{"formula": "Ca2AuGa", "sg": "Fm-3m", "case": "neutral Ga vacancy, 32-atom cell, from the pure elements", "xc": "PET-MAD-S 1.6 (machine-learned potential)", "formation energy [eV]": 0.37}